Calculated properties

Ga vacancy near the interface of Al2O3 on GaN(0001), 3.4 Å into the GaN from interface 1 (Ga-face (0001) GaN against Al$_2$O$_3$), site bonded to 4 N by HISS (remark: one site in one model; a metastable level in HSE06; the defect moves or rebonds away from this site; includes a wider rearrangement of the stack; not converged with the cell's size; the same calculation in HSE06 missed its lab check) -> transition level above valence band of GaN (+2/+1) 3.51 eV